Calculated properties

At the r²SCAN+U level, Cr3Sb5O16 [C2/c] shows a calculated smallest direct band-gap energy E$_g$,dir of 2.50 eV. According to HSE06, LiAgGa2O4 [P-3m1] has a calculated smallest direct band-gap energy E$_g$,dir of 4.20 eV and a calculated energy gap including spin-orbit interaction of 2.97 eV. At the r²SCANh level, Ag10Ru(PO4)4F [C2] shows a calculated smallest direct band-gap energy E$_g$,dir of 1.64 eV, a mass density of 5.98 g cm⁻³ and an E$_{hull}$ (compound itself excluded from the hull) of 61 meV per atom. At the r²SCAN+rVV10 level, Tb$_3$AsSe$_3$ [I4$_1$32] (remark: 4f levels left out) shows a calculated smallest direct band-gap energy E$_g$,dir of 0.71 eV. According to HSE06+D3, LiMg$_2$Cd$_2$AlTe$_6$ [C2] has a calculated smallest direct band-gap energy E$_g$,dir of 2.75 eV, a calculated energy gap including spin-orbit interaction of 2.47 eV, a mass density of 4.78 g cm⁻³ and an E$_{hull}$ (compound itself excluded from the hull) of 29 meV per atom. At the HSE06 level, TiCu4Po4 [P-43m] shows a calculated smallest direct band-gap energy E$_g$,dir of 1.48 eV and a calculated energy gap including spin-orbit interaction of 1.03 eV. According to HSEsol, Cs$_2$PdTe$_2$ [C2/m] has a calculated smallest direct band-gap energy E$_g$,dir of 2.04 eV, a calculated energy gap including spin-orbit interaction of 1.15 eV, a mass density of 5.65 g cm⁻³ and an E$_{hull}$ (compound itself excluded from the hull) of -22 meV per atom. According to HSE06, gallium antimonate [I4$_1$md] has a calculated smallest direct band-gap energy E$_g$,dir of 2.91 eV and a calculated energy gap including spin-orbit interaction of 2.91 eV. According to HSE06, Sr$_2$AgReO$_6$ [P2$_1$/c] has a calculated smallest direct band-gap energy E$_g$,dir of 2.45 eV and a calculated energy gap including spin-orbit interaction of 2.33 eV. According to HSE06, Ba$_2$MgSe$_3$ [Pnma] has a calculated smallest direct band-gap energy E$_g$,dir of 2.85 eV and a calculated energy gap including spin-orbit interaction of 2.73 eV. At the HSE06 level, KNb$_2$Cl$_9$ [P6$_3$/mmc] shows a calculated smallest direct band-gap energy E$_g$,dir of 1.67 eV. According to HSE06, Y4Mg3S9 [I41/amd] has a calculated smallest direct band-gap energy E$_g$,dir of 3.11 eV. Measurements on LiInSe2 (Pna21) find a band gap of 2.86 eV. Measurements on LiInSe2 (orthorhombic, Pna21) find a band gap of 2.86 eV (direct) and a density of 4.47 g/cm³. According to HSE06+D3, chalcopyrite lithium selenoindate has a calculated smallest direct band-gap energy E$_g$,dir of 2.72 eV, a calculated energy gap including spin-orbit interaction of 2.59 eV, a mass density of 4.70 g cm⁻³ and an E$_{hull}$ (compound itself excluded from the hull) of -46 meV per atom. According to HSE06, GaVI2Br [Cmcm] has a calculated smallest direct band-gap energy E$_g$,dir of 2.47 eV. At the HSE06 level, Y7Cu3Te12 [P1] shows a calculated smallest direct band-gap energy E$_g$,dir of 1.77 eV and a calculated energy gap including spin-orbit interaction of 0.71 eV. According to HSE06, CaBi$_2$O$_4$ [C2/c] has a calculated smallest direct band-gap energy E$_g$,dir of 3.72 eV and a calculated energy gap including spin-orbit interaction of 3.56 eV.